Computed values

* octafluorocyclobutane adsorbed on amorphous SiO2 with 4.1 Si-CH3 per nm², coverage 0.69 × 10¹⁴ cm⁻², molecular state: ωB97M-V//r2SCAN+rVV10 (remark: not checked against measurements; one small patch, and a learned potential made the glass) ΔE_ads (negative means binding) -0.40 eV
* GaEt3 adsorbed on bare α-Al2O3(0001), coverage 0.73 × 10¹⁴ cm⁻², molecular state: ωB97M-V//r2SCAN+rVV10 (remark: not checked against measurements; at best metastable, as a reacted form is lower in r2SCAN+rVV10) ΔE_ads (negative means binding) -2.24 eV
* Mo(NMe2)4 adsorbed on bare Cu(111), coverage 0.67 per nm², intact: rev-vdW-DF2 (remark: the same calculation in r2SCAN+rVV10 missed its lab check) ΔE_ads (negative means binding) -1.31 eV
* RuO3 on O/Ru(0001) at an O precoverage of 9.8 atoms/nm², 1.02 nm² of surface per periodic cell: RPBE//rev-vdW-DF2 (remark: the same calculation in rev-vdW-DF2 missed its lab check on clean surfaces) binding energy to the surface (negative if bound) -1.64 eV, change in adsorption energy relative to the clean surface (positive = weaker binding) 1.92 eV